First-principles data

PBEsol predicts that monoclinic KRbAl₂S₄ (space group #6) has an atomic volume of 30.0 Å^3/atom.

r²SCAN+SOC predicts that cubic Sr₂Au (space group #225) has an atomic volume of 36.6 Å^3/atom.